compound & space group & method & net spin moment [μ_B/atom] \\
\hline
LaCo$_{2}$AlO$_{5}$ & No. 1 & r2SCAN+U & 0.0 \\